Simulation summary

At the transition-state theory on RPBE level, a single Mo adatom on fcc Co(100) (remark: the same calculation in r2SCAN+rVV10 missed its lab check on barriers; the prefactor is assumed, and may be tenfold off) shows an atomic exchange rate per path, adatom with surface atom, at 25 °C of 90 s⁻¹, an atomic exchange rate per path, adatom with surface atom, at 100 °C of 11000 s⁻¹, an atomic exchange rate per path, adatom with surface atom, at 250 °C of 2.6e+06 s⁻¹ and an atomic exchange rate per path, adatom with surface atom, at 400 °C of 5.3e+07 s⁻¹.
At the r2SCAN level, a Zn atom (neighbours O at 1.94, 1.96 and 2.24 Å; H at 1.59 Å; nearest metal Ga at 2.91 Å; 1.59 Å from the defect) at interstitial H (charge -1; as H on metal; nearest metals Zn at 1.6 Å, Ga at 1.8 Å, In at 3.1 Å, Ga at 3.2 Å and Ga at 3.2 Å) in amorphous In-Ga-Zn-O (In:Ga:Zn = 1:2:1) (remark: such values missed their lab check; a learned potential made the glass; usually not the lowest form at this charge) shows an electric quadrupole interaction constant C_Q(⁶⁷Zn) of 36.1 MHz and an EFG asymmetry parameter η of 0.29.
According to HSE06, Re on Mg's site in MgO (Fm-3m) (remark: spin-orbit coupling matters here, and is left out; less sure for a partly filled d or f shell; the host's gap may be too narrow) has a transition level ε(3+/2+) measured from the VBM of 1.11 eV, a transition level ε(3+/2+) measured down from the CBM of 5.43 eV, a transition level ε(2+/+) measured from the VBM of 3.61 eV, a transition level ε(2+/+) measured down from the CBM of 2.93 eV, a transition level ε(+/0) measured from the VBM of 4.60 eV and a donor ionization energy (+/0) of 1.94 eV.
At the unimolecular rate theory on CCSD(T)//PBE0-D3(BJ) level, gaseous TaCl3 (10 Pa in 100 Pa of N2) (remark: the same calculation in ωB97M-V missed its lab check on main-group rates; the fastest channel needs a change of spin, so may be far slower; a ground state's spin is unsure) shows a log10 of an upper bound on the total one-step unimolecular decomposition rate in s⁻¹ at 100 °C of -49.6, a log10 of an upper bound on the total one-step unimolecular decomposition rate in s⁻¹ at 200 °C of -36.4, a log10 of an upper bound on the total one-step unimolecular decomposition rate in s⁻¹ at 300 °C of -27.9 and a log10 of an upper bound on the total one-step unimolecular decomposition rate in s⁻¹ at 400 °C of -21.9.
At the HSE06 on r²SCAN geometries level, a Ga atom (neighbours O at 1.81, 1.81 and 1.86 Å; nearest metal Ga at 2.72 Å; 1.59 Å from the defect) at an O vacancy (charge +1; the missing O was bonded to 3 Ga; nearest metals Ga at 1.6 Å, Ga at 1.7 Å, Ga at 2.6 Å, Ga at 3.3 Å and Ga at 3.4 Å) in non-crystalline Ga-Zn oxide of metal composition Ga:Zn = 5:1 (remark: not checked against measurements; a learned potential made the glass; the structure isn't a minimum in HSE06; this method's Ga and In couplings were 30 to 70% too small in two measured radicals; the isotropic part lacks core polarization; this form is never the stable one in HSE06) shows a ⁶⁹Ga isotropic HFC constant of 752 MHz, a smallest-magnitude principal value of the ⁶⁹Ga hyperfine tensor of 687 MHz, a ⁶⁹Ga hyperfine tensor eigenvalue of second-largest magnitude of 690 MHz and a ⁶⁹Ga hyperfine coupling A_zz (largest-magnitude principal value) of 877 MHz.
At the r²SCAN+rVV10 level, HCl-adsorbed β-Ga2O3(010) (rearranged, initially clean, 2.9 molecules/nm²) (1.37 nm² cell) (remark: from a provisional projection) shows a mean ICOHP per H-O bond, added H with 1 O neighbors of -9.20 eV and an average covalent bond order ICOBI between H and O for newly added H bonded to 1 O of 0.80.
According to r²SCAN ΔSCF on HSE06 geometries, an O atom (bonded to 2 Si at 1.63 to 1.65 Å with an angle of 129°; 1.6 Å from the defect's centre; 0.4 Å into the amorphous SiO2 from the interface) at a regular Si-Si bond with added 2 H (charge 0; 0.6 Å into the Si from the interface) in a stack of structural model 3 of SiO2 on (001)-oriented Si (remark: atoms' shifts narrowly missed their lab check; one small model of the interface; atoms move off their sites; a lower structure may be missing) has an O 1s CLS vs. mean BE inside defect-free a-SiO2 of -0.82 eV.
According to transition-state theory on rev-vdW-DF2//r²SCAN+rVV10, the reaction N-H* + MoOF4 → N-MoF4(OH)* on AlN(0001) with three NH2 and one NH3 per four surface Al atoms (1.00 nm² cell, gas at 10 Pa) (remark: this method missed its lab check on sticking probabilities; a lower path may exist; includes a surface proton's move; other bonds change too; the polar slab has an unscreened field; the product can fall back, so it assumes a further step that takes 1 s; with estimated vibrations) has a common logarithm of the net per-site reaction rate in s⁻¹ at 150 °C, competition from other reactions ignored of -2.7, a common logarithm of the net per-site reaction rate in s⁻¹ at 250 °C, competition from other reactions ignored of -4.7, a common logarithm of the net per-site reaction rate in s⁻¹ at 350 °C, competition from other reactions ignored of -6.0 and a common logarithm of the net per-site reaction rate in s⁻¹ at 450 °C, competition from other reactions ignored of -6.9.
At the optB88-vdW//r²SCAN+rVV10 level, the reaction HfI4 → HfI4* (between the inhibitors) at a full inhibitor layer of (dimethylamino)trimethylsilane (bound by SiMe3(NMe2) + H* → SiC3H9* + C2H7N; 2.5 per nm²), less one molecule per cell, on amorphous HfO2 with 6.7 OH per 100 Å² of surface (1.19 nm² cell) (remark: not checked against measurements; a higher saddle may lie on the way; a lower path may exist; one patch of a glass that a learned potential made; the top may be a constrained point on the way into the layer) shows a transition-state level, with the zero of energy at the separated reactants of -0.68 eV and an activation energy from the adsorbed state of 0.58 eV.
At the PBE0-D3(BJ)/SMD//B3LYP-D4 with 12 explicit outer waters level, the half-cell reaction [VOF(OH)(H2O)3]⁺ + H⁺ + e⁻ → [VOF(H2O)4]⁺ in water (remark: the method's mean absolute error on like measurements is 0.19 V) shows a standard electrode potential relative to the standard hydrogen electrode (SHE) of 1.29 V.
According to rev-vdW-DF2 on r²SCAN+rVV10 geometries, single In atom on freestanding monolayer 1H-MoS2 with an O_S substitutional defect in the upper face (remark: not checked against measurements) has a penetration barrier from above, relative to the landing site of 7.01 eV and a bottom-to-top penetration barrier (E_b) from the as-landed adsorbed state of 6.62 eV.
According to LAK, interstitial hydrogen in an amorphous ZrO2 stack between TiN(001) electrodes (1.8 Å from the electrode's outer plane at interface 1, 8.6×10¹³ per cm²) (remark: one site in one model; the oxide holds a little charge at the Fermi level; only its sign was checked against measurements) has an electron injection barrier shift (positive = EWF increase) of -0.09 eV.
At the ωB97X-D3(BJ) level, gaseous SnClI3⁺ (doublet, cation of: chlorotriiodotin) shows an E_ZPE of 0.090 eV, an ω_min (harmonic) of 43 cm^-1 and a largest harmonic wavenumber of 434 cm^-1.
At the B2GP-PLYP-D3(BJ)//ωB97X-D3(BJ) level, the reaction CF3OCF=CF2(g) → CF3OCCF2(g) + F(g) (parent molecule: perfluoro(methyl vinyl ether)) (remark: not checked against measurements) shows a bond dissociation energy (BDE) at 0 K of 5.19 eV.
According to transition-state theory on rev-vdW-DF2//r²SCAN+rVV10, the etch step (*O)SiF3 + PF3(g) → *OPF2 + SiF4(g) (PF3 breaking the last Si-O back bond; once the site has reacted with 2 HF) on SiO2 (amorphous, OH surface density 4.1/nm²) (at the Si that starts bonded to F at 1.56, F at 1.57, F at 1.57 and O at 1.60 Å, whose 1.60 Å bond breaks, 1.45 nm² cell) (remark: r2SCAN+rVV10 missed its lab check on barriers; a higher saddle may lie on the way; one patch of a glass that a learned potential made; one site of one small amorphous model; the surface is metastable, as it has a lower form) has a log10 of the reaction rate per free site in s⁻¹ from the gas phase at 1 Torr and 25 °C of -21.8, a log10 of the reaction rate per free site in s⁻¹ from the gas phase at 1 Torr and 250 °C of -12.2, a log10 of the reaction rate per free site in s⁻¹ from the gas phase at 1 Torr and 600 °C of -6.9, a base-10 logarithm of the first-order rate constant in s⁻¹ for reaction of the adsorbed reactant at 25 °C of -14.7, a base-10 logarithm of the first-order rate constant in s⁻¹ for reaction of the adsorbed reactant at 250 °C of -3.5 and a base-10 logarithm of the first-order rate constant in s⁻¹ for reaction of the adsorbed reactant at 600 °C of 2.5.
According to RPBE, a 4-atom Ag cluster on bare TiN(111), ending in Ti (unreacted with the surface) (remark: the same calculation in r2SCAN+rVV10 missed its lab check; a larger cell may hold a lower, longer shape; the program warned about an electronic state; the slab's magnetism may be an artefact) has an energy of the heaped or upright form less the flat-lying form of 0.98 eV.